| compound | symmetry | system | theory | remark | substitution energy [eV] |
|---|---|---|---|---|---|
| Y-Ni-Al compound Y3Ni6Al2 | Im-3m | Sn incorporated on the Al sublattice (SnAl), 1 out of 8 | AM05 | doubtful: it includes the strain energy of another functional's geometry | 0.3 |
| CaAu2Ge2 (calcium gold germanide) | I4/mmm | Al incorporated on the Ge sublattice (AlGe), 1 out of 10 | DFT-HSE06 | - | -0.4 |